amorphous Ta2O5 with 4.7 OH per nm², reaction O-H* + Hf(MeCp)2Me(OMe) → O-Hf(MeCp)2Me* + MeOH (Hf(MeCp)2Me(OMe) = methoxo(methyl)bis(methylcyclopentadienyl)hafnium), 1.27 nm² cell by r2SCAN+rVV10 (remark: this method missed its lab check on barriers; one patch of a glass that a learned potential made; the adsorbed molecule has a nearly broken bond; the slab has a lower form) => activation barrier (from the adsorbed state) 0.76 eV
β-silicon nitride, silicon self-interstitial (Siᵢ), charge +3, spin 1/2, about Cs symmetry, nucleus: N with 3 Si at 1.76 to 1.80 Å, 2.29 Å from the atom with the most spin by HSE06 hybrid DFT (remark: the sign means little, as η is near 1) => quadrupole coupling eQVzz/h of ¹⁴N 0.63 MHz, field-gradient asymmetry η 0.99